When zb-GaN:Sc with Sc on 20.8% of cation sites (stress-free, one quasi-random Ga38Sc10N48 cell) is calculated with r2SCAN+rVV10 (remark: the same calculation in HSE06 missed its lab check), the calculated energy gap (counting any defect levels) is 2.74 eV.

When anatase-phase TiO2 ((112) film at -1% biaxial strain, space group C2/c, the ideal anatase cell's axes a ≤ b, single domain at 0 K and fixed strain) is calculated with r2SCAN+rVV10 with PBEsol's Born charges and ε∞ (remark: this method missed its lab check), the minimum principal static relative permittivity is 26.9, the principal static dielectric constant ε2 (ε1 ≤ ε2 ≤ ε3) is 53.5 and the static relative permittivity εr (maximum principal value) is 57.2.

We ran optB88-vdW on rev-vdW-DF2 geometries on an ordered monolayer of the phosphonic acid C4H11O3P (R-PO(OH)2 → RPO3H* + ½ H2, R = butyl) on clean Ag(111) single-crystal surface (remark: not checked against measurements; a small difference, which magnifies errors) and found that its differential reaction energy per molecule from 3.47 to 3.97 molecules/nm² (negative = favorable) is -2.1 eV and its differential reaction energy per molecule from 3.97 to 4.63 molecules/nm² (negative = favorable) is -1.1 eV.

We ran ωB97M-V with measured sublimation enthalpies and rev-vdW-DF2's formation energy of the solid on the reaction IrCp(CO)2(g) + Al(CH3)3(g) + H2(g) → IrAl(s) + CpH(g) + 1/3 C2H2(g) + 2 CO(g) + 7/3 CH4(g) (remark: this method missed its lab check) and found that its reaction enthalpy ΔH at T = 298 K is -1.42 eV.

We ran RPBE//rev-vdW-DF2 on the reaction 3 Al(C2H5)3(g) + RhF6(g) → RhAl(s) + 2 AlF3(g) + 9 C2H4(g) + 9/2 H2(g) (remark: this method missed its lab check, putting depositions too far uphill) and found that its ZPE-uncorrected reaction energy (electronic energies only) is -9.55 eV, its reaction free energy at 200 °C with each gas at 1 bar is -18.03 eV, its reaction free energy at 300 °C with each gas at 1 bar is -19.52 eV and its reaction free energy at 400 °C with each gas at 1 bar is -21.00 eV.

We ran B2GP-PLYP-D3(BJ)//ωB97X-D3(BJ) on the gas-phase dissociative electron attachment e⁻ + AsH2(CF3) → AsH2⁻ + CF3 (remark: not checked against measurements) and found that its thermochemical threshold at 0 K is 1.51 eV.

When an O atom (bonded to 1 In, 1 Ga and 2 Zn; 3.09 Å from the defect) at an O vacancy (charge 0; the missing O was bonded to 1 Ga and 2 Zn; nearest metals Zn at 1.6 Å, Ga at 1.6 Å, Zn at 2.2 Å, Zn at 2.6 Å and Ga at 3.3 Å) in amorphous oxide with a metal composition of In:Ga:Zn = 1:3:6 is calculated with HSE06 on r2SCAN geometries (remark: such values missed their lab check; a learned potential made the glass), the C_Q (e²qQ/h) of ¹⁷O is -2.71 MHz.

We ran r2SCAN+rVV10 on layered hexagonal (held flat) Al0.67Sc0.33N with Mg on 2.08% of the cation sites and O on 2.08% of the anion sites (stress-free, one quasi-random Al31Sc16MgN47O cell) (remark: not checked against measurements) and found that its energy relative to the wurtzite phase is 70.8 meV per formula unit.

When thermal ALD of Ru on Ru(10-15) from Ru(dmbd)(CO)3, then H2 (doses: 10 Pa for 2 s then 100 Pa for 10 s, with 5 s purges, dmbd: 2,3-dimethylbutadiene) is calculated with a mean-field microkinetic model on rev-vdW-DF2 (worse than guessing on published processes) (remark: this model missed its lab check; every site acts as a step edge in the model; the model has no sink for the precursor's carbon, so any that stays limits growth; no growth of Ru; that may be false, as this functional puts deposition too far uphill), the net Ru loading per cycle at T = 100 °C is 0.00 atoms/nm².

We ran hybrid DFT (HSE06) on interstitial C in wurtzite AlN (space group P63mc) (charge +3, spin 1/2, about C3v symmetry, nucleus: N with 4 Al at 1.83 to 1.91 Å, 3.41 Å from the atom with the most spin, mean of 3 alike) (remark: this charge is never the stable one; a lower, rearranged state exists) and found that its ¹⁴N HFC principal value Aii (lowest in magnitude) is 1.58 MHz, its ¹⁴N A-tensor eigenvalue of intermediate magnitude is 1.64 MHz, its principal ¹⁴N hyperfine coupling constant of largest magnitude is 2.82 MHz and its core-polarization contribution to the ¹⁴N isotropic hyperfine coupling constant is -0.26 MHz.

When the hydrogen–gallium complex (H_i–Ga_Si) in α-quartz silica (space group P3221, #154) (net spin 1 μB at charge -1 and 0 μB at charge -2, in a metastable form at charge -2) is calculated with DD-r2SCAN (remark: it has rearranged away from the named sites; one charge is never the lowest (negative U); the pair isn't bound at some charges; such values missed their lab check), the FWHM at 0 K of the luminescence from hole capture by a centre of charge -2 is 0.65 eV.

When the reaction [C5H14NSi]* + HfCp2Cl2 → Cl* + [C5H14NSi]Hf(C5H5)2Cl* (HfCp2Cl2 = dichlorobis(cyclopentadienyl)hafnium) at a full inhibitor layer of (dimethylamino)trimethylsilane (bound by SiMe3(NMe2) → SiC5H14N* + ½ H2; 2.0 per nm²) on clean (110) facet of W (1.48 nm² cell, gas at 10 Pa) is calculated with transition-state theory on r2SCAN+rVV10 (remark: not checked against measurements; the top may be a constrained point on the way into the layer; with estimated vibrations), the log10 of the prefactor of the reaction from the adsorbed state in s⁻¹ at 250 °C is 12.0 and the log10 of the surface reaction rate constant relative to the adsorbed state, k in s⁻¹, T = 250 °C is -0.3.

When an O atom (neighbours Zn at 1.95 Å (which has 4 O), Zn at 2.04 Å (5 O), Zn at 2.05 Å (4 O), Zn at 2.11 Å (4 O); 1.92 Å from the defect) at an O vacancy (charge +2; the missing O was bonded to 4 Zn; nearest metals Zn at 1.9 Å, Zn at 2.0 Å, Zn at 2.1 Å, Zn at 2.5 Å and Zn at 2.9 Å) in amorphous In-Zn mixed oxide with a molar In-to-Zn ratio of 1:5 is calculated with HSE06 on r2SCAN geometries (remark: such values missed their lab check; a learned potential made the glass), the C_Q (e²qQ/h) of ¹⁷O is 1.57 MHz and the asymmetry parameter η of the electric field gradient tensor is 0.53.

We ran DFT (r2SCAN) on the hydrogen–carbon complex (H_i–C_O) in HZO (space group Pc, #7) (polar orthorhombic phase, Hf and Zr in alternate (001) planes, charge +1, on the O site with 2 Zr at 2.04 to 2.16 Å and 1 Hf at 2.13 Å, atom: C with 1 H at 1.09 Å, 1 O at 1.55 Å, 1 Zr at 2.12 Å and 1 Hf at 2.21 Å, part of the defect) and found that its ground-state Bader charge of C is -0.48 e.

We ran rev-vdW-DF2//PBE0-D3(BJ) on the gas-phase reaction Ti(CH3)2Cp2 → Ti(CH2)Cp2 + CH4 (remark: the same calculation in ωB97M-V missed its lab check on main-group barriers) and found that its enthalpy of activation at 298 K for a single step is 106.3 kJ mol⁻¹.

We ran r2SCAN with semicore states on an In atom (bonded to 5 O at 2.06 to 2.31 Å) in amorphous form of In2O3 (defect-free, quenched sample 4) (remark: such values missed their lab check, which had only other elements; a learned potential made the glass) and found that its ¹¹⁵In quadrupolar coupling constant C_Q is -184 MHz.

We ran B3LYP-D4/C-PCM on the first intermediate in the aqueous cleavage of the Ge-Ge bond of Ge(GeH3)(SiH3)(OH)-GeH3 (a cluster model of SiGe) by HF2⁻ (3 further explicit waters, etchant at 1 mol/L, direct path with no adduct; at this point: with the bond broken and a new group on the center) and found that its Ge–Ge(leaving group) distance is 3.692 Å, its new Ge–F bond length is 1.838 Å and its ∠(new bond, bond to LG) is 169 deg.

We ran ωB97X-D3(BJ) on gaseous RuI(CO)4⁺ (singlet, cation of: tetracarbonyliodoruthenium) and found that its net atomic charge of ruthenium in the Hirshfeld scheme is 0.39 e, its net atomic charge of iodine in the Hirshfeld scheme is 0.02 e, its lowest sum of C and O Hirshfeld charges within one carbonyl ligand is 0.14 e and its max. signed Hirshfeld charge on one CO ligand is 0.16 e.

When the I1 stacking fault on (0001) in InN (space group P63mc) is calculated with PBEsol on r2SCAN geometries, the electron potential-energy step across the fault, towards the cation face is -0.085 eV.

When the initial uptake of dicarbonyl(cyclopentadienyl)(ethyl)ruthenium with no inhibitor on bare Ru(0001) versus amorphous Ta2O5 with 4.7 OH per nm² (precursor at 10 Pa) is calculated with transition-state theory on r2SCAN+rVV10 (no better than guessing on published processes) (remark: this method missed its lab check on sticking probabilities; first steps on ideal surfaces, not a film's selectivity; one patch of a glass that a learned potential made; the slab has a lower form; this approach missed its lab check on selectivity; uptake on Ru(0001) may be too high), the log10 of the uptake selectivity for Ru(0001) over Ta2O5 (ratio of rates) at 150 °C is 5.5, the log10 of the uptake selectivity for Ru(0001) over Ta2O5 (ratio of rates) at 250 °C is 5.6 and the log10 of the uptake selectivity for Ru(0001) over Ta2O5 (ratio of rates) at 350 °C is 5.6.

We ran transition-state theory on r2SCAN-D4//PBE0-D3(BJ) on the gas-phase reaction Y(NEt2)3 → YH(NEt2)2 + EtN=CHMe (remark: not checked against measurements; the saddle lies below the separated products) and found that its log10(k∞/s⁻¹) at 200 °C is 0.4, its log10(k∞/s⁻¹) at 300 °C is 4.1 and its log10(k∞/s⁻¹) at 400 °C is 6.4.

When the gas-phase dissociation C4H2 → CHCCC + H (parent molecule: butadiyne) is calculated with CCSD(T)//ωB97X-D3(BJ) (remark: not checked against measurements), the dissociation energy at 0 K is 5.70 eV.

When thermal atomic layer deposition of Ni2Si by sequential exposure to Ni(PF3)4, SiHCl3 and H2 on the Ni-terminated (100) surface of δ-Ni2Si (lattice parameters b < a < c) (doses: 10 Pa for 2 s then 100 Pa for 10 s then 100 Pa for 10 s, with 5 s purges) is calculated with a mean-field microkinetic model on r2SCAN+rVV10//rev-vdW-DF2 (worse than guessing on published processes) (remark: this model missed its lab check; growth from the precursor alone may be false; unlimited, CVD-like growth from an endless supply of gas), the net Ni loading per cycle at T = 100 °C is 0.37 atoms/nm², the net Si loading per cycle at T = 100 °C is 0.19 atoms/nm², the net Ni loading per cycle at T = 400 °C is 0.81 atoms/nm² and the net Si loading per cycle at T = 400 °C is 0.51 atoms/nm².

When the product complex of the gas-phase reaction Si(CH3)3(N(CH3)2) + HOSiH2OSiH2OH → Si(CH3)3(OSiH2OSiH2OH) + HN(CH3)2 (singlet; second reactant: a molecular model of a pair of neighbouring silanols; surface modeled: silica) is calculated with ωB97X-D3(BJ), the Si–N distance (bond broken in the reaction) is 4.03 Å, the Mayer bond order of the reaction's scissile Si–N bond is 0.00, the H–O distance (bond broken in the reaction) is 2.35 Å, the Mayer bond order of the reaction's scissile H–O bond is 0.02, the Si–O distance (bond formed in the reaction) is 1.67 Å and the Mayer bond index of the Si-O bond that the reaction creates is 1.00.

We ran ωB97M-V//ωB97X-D3(BJ) on gaseous Zn(iPr)2 (name: diisopropylzinc) and found that its energy of the relaxed cation relative to the cation at the neutral geometry is -0.46 eV.

We ran ωB97X-D3(BJ) on gaseous MoO(OMe)⁺ (triplet, cation of: methoxooxomolybdenum) and found that its vibrational zero-point energy is 1.221 eV, its lowest harmonic vibrational frequency is 60 cm-1 and its maximum harmonic vibrational wavenumber is 3192 cm-1.

We ran r2SCAN+rVV10 on a fully strained (unrelaxed in-plane) epitaxial Pd layer on Nb(110) and found that its lower principal misfit strain (positive if stretched) (against its own fcc (111)) is -2.2 %, its higher principal misfit strain (positive if stretched) (against its own fcc (111)) is 19.7 % and its coherency strain relative to bcc (110) with the same volume per atom (tensile positive) is 6.7 %.

We ran DFT (r2SCAN) on h-BN-like Al0.67Sc0.33N with 16.7% In substitution on the cation sublattice, layers constrained to be planar (stress-free, one quasi-random Al24Sc16In8N48 cell) (remark: the same calculation in HSE06 missed its lab check) and found that its calculated energy gap (counting any defect levels) is 2.17 eV.

When the reaction P(SiH3)3(g) + Cl* → P(SiH3)2* + SiH3Cl(g) (exchange with a surface group; the two bonds swap partners) at a surface Ge atom on Cl-terminated Ge(110) (1.36 nm² cell) is calculated with ωB97M-V//r2SCAN+rVV10 (remark: not checked against measurements; includes a rearrangement after desorption; includes the strain of a crowded layer), the overall activation energy, largest rise from any state to a later one, with desorption included is 2.39 eV.

When H2Se adsorbed on Ir(111), with a quarter layer of O in fcc hollows (2×2) (coverage 0.98 per nm², intact) is calculated with r2SCAN+rVV10, the surface deformation energy is 0.09 eV, the E(adsorbate in adsorbed geometry) − E(relaxed free adsorbate) is 0.01 eV, the ΔE_int of the deformed adsorbate and slab is -1.65 eV, the adsorption energy contribution from nonlocal vdW correlation is -0.31 eV, the ΔE_ZPE on adsorption is 0.08 eV and the maximum harmonic frequency of the adsorbate is 2299 cm-1.

When V_O + H near the interface of a-Al2O3 on a-InGa3Zn2O8 (0.3 Å into the amorphous InGa3Zn2O8 from interface 1) is calculated with HISS (remark: one site in one model; shallow levels aren't counted; the passivant doesn't stay bonded at the defect; includes a wider rearrangement of the stack; its depth differs with its charge), the stable charge state at the VBM of amorphous InGa3Zn2O8 is 3 e and the q at EF = E_CBM of amorphous InGa3Zn2O8 is 1 e.

When a neutral C atom interacting with a neutral Te atom in vacuum (lowest electronic state found, head-on collision, by centre-of-mass energy) is calculated with scalar-relativistic MP2 (remark: not checked against measurements), the internuclear separation at closest approach for E = 1000 eV is 0.4339 Å and the internuclear separation at closest approach for E = 3000 eV is 0.2746 Å.